DFT results

Within LDA on r²SCAN+rVV10 geometries, a (111) slab in vacuum with 5 cation layers cleaved from bulk cubic ZrO2 (space group P-43m) (in-plane lattice relaxed, with areas as cut, bare, held to its symmetry) (remark: not checked against measurements) is found to have an energy of the crystal that it was cut from relative to the bulk monoclinic (P21/c) phase of 65.1 meV per cation.
Within r²SCAN on r²SCAN+rVV10 geometries, a free-standing (111) film of 8 cation layers cut from polar orthorhombic (Pca21) Hf0.5Zr0.5O2 (polar axis c, Hf and Zr in alternate planes, bare) (remark: not checked against measurements) is found to have an energy of the crystal that it was cut from relative to the bulk monoclinic (P21/c) phase of 54.6 meV per cation and a vacuum level at the polarization's positive face minus that at its negative face of -3.12 eV.
Within r²SCAN on r²SCAN+rVV10 geometries, a free-standing (110) film of 6 cation layers cut from tetragonal (P42/nmc) HfO2 (indexed on a 3.6 × 3.6 × 5.2 Å cell, with 1 HCl taken up on each face per 26 Å² cell) (remark: not checked against measurements) is found to have an energy of the crystal that it was cut from relative to the bulk monoclinic (P21/c) phase of 147.5 meV per cation.